{"compound": "Zn3Cu2Pd", "space_group": "P4/mmm", "method": "PBEsol", "density of electronic states g(E) within roughly 0.4 eV on either side of the Fermi level [states/eV per atom]": 0.299}
{"compound": "La2Au7Al3", "space_group": "P2/m", "method": "r²SCAN+SOC", "density of electronic states g(E) within roughly 0.4 eV on either side of the Fermi level [states/eV per atom]": 0.437}
{"compound": "T′-lanthanum cuprate", "system": "Sb replacing Cu, 1/5 substitution", "method": "r²SCAN+D3(BJ)-ATM", "remark": "doubtful: the average over energy may be far from the value at the Fermi level itself, and can even change the other way", "density of electronic states g(E) within roughly 0.4 eV on either side of the Fermi level [states/eV per atom]": 0.102}
{"compound": "Ni12PtSb3", "space_group": "P4/mmm", "method": "LDA", "density of electronic states g(E) within roughly 0.4 eV on either side of the Fermi level [states/eV per atom]": 1.169}
{"compound": "In3La5O", "space_group": "Fmmm", "system": "Ge replacing In (9-fold site), 1/12 substitution", "method": "HSE06", "remark": "doubtful: the average over energy may be far from the value at the Fermi level itself, and can even change the other way", "density of electronic states g(E) within roughly 0.4 eV on either side of the Fermi level [states/eV per atom]": 0.651}
{"compound": "Ti3Ta2NbRu6", "space_group": "P-3m1", "method": "r2SCAN", "density of electronic states g(E) within roughly 0.4 eV on either side of the Fermi level [states/eV per atom]": 1.013}
{"compound": "IrRu2Hf3", "space_group": "P4/mmm", "method": "revTPSS", "density of electronic states g(E) within roughly 0.4 eV on either side of the Fermi level [states/eV per atom]": 0.549}
{"compound": "Sn3InAg12", "space_group": "P4/mmm", "system": "neutral Ag monovacancy (site 4 of 5), 32-atom simulation cell", "method": "PBEsol", "density of electronic states g(E) within roughly 0.4 eV on either side of the Fermi level [states/eV per atom]": 0.329}
{"compound": "rock-salt HfC", "space_group": "Fm-3m", "system": "Na substituting for Hf, 1 in 16", "method": "rev-vdW-DF2", "density of electronic states g(E) within roughly 0.4 eV on either side of the Fermi level [states/eV per atom]": 0.260}
{"compound": "NbMo3Se6Te2", "space_group": "P3m1", "method": "OFR2", "density of electronic states g(E) within roughly 0.4 eV on either side of the Fermi level [states/eV per atom]": 0.258}
{"compound": "Y8P3S4", "space_group": "C2/m", "system": "neutral P vacancy (site 2 of 2), 30-atom cell", "method": "vdW-DF3-opt1", "density of electronic states g(E) within roughly 0.4 eV on either side of the Fermi level [states/eV per atom]": 0.431}
{"compound": "Ga3Zn7", "space_group": "P-1", "system": "neutral Ga-on-Zn antisite (site 3 of 4), 30-atom simulation cell", "method": "r²SCAN+SOC", "density of electronic states g(E) within roughly 0.4 eV on either side of the Fermi level [states/eV per atom]": 0.252}